DFT results

We ran PBE+D3(BJ) on monoclinic SnPtS2Se2 in Pm, no. 6 (+2.4% uniaxial strain along [010]) and found that its longest S–X distance (X = first-shell neighbor) is 2.625 angstrom and its average transverse strain is -1.163 %.